Calculations on the a-Al2O3/crystalline Nb3MoC4 interface, with 2 interfacial O atoms per nm² with r2SCAN with HSE06 band edges (remark: a learned potential made the glass; doubtful) yield a hole barrier of 3.136 eV.